monoclinic Mg₂ScZn₉ (C2/m), neutral Mg vacancy, relative to the pure elements, supercell of 36 atoms by hybrid DFT (HSE06) (remark: doubtful: it includes the strain energy of another functional's geometry) → energy of formation 1.29 eV
Ca2PdAu (P21/m) by DFT (r2SCAN) → minimum interatomic distance 2.810 angstrom
orthorhombic Cd₄Sc₆SiZn (Amm2) by MACE-MPA-0 (machine-learned potential) → Hill-averaged shear modulus G_H 28.04 GPa, E_VRH 73.35 GPa, largest normal-mode wavenumber at the simulation cell's Brillouin-zone center 230.9 1/cm, alloy formation enthalpy from the Cmmm parent compounds Sc₆Zn₅Si and Sc₆Cd₅Si 20.62 meV atom⁻¹, ν (Hill average) 0.308, longitudinal sound speed in the polycrystalline material 4.330 km/s
tetragonal MnZr₄ (I4/m), (100)-oriented surface, t_film = 11.7 Å by hybrid DFT (HSE06) → N(E) within ~0.2 eV of E_F 0.576 states/eV per atom